| compound | system | method | largest F-S-F angle [degrees] |
|---|---|---|---|
| gaseous SF5Br⁻ | doublet, anion of: bromopentafluorosulfur | ωB97X-D3(BJ) | 173 |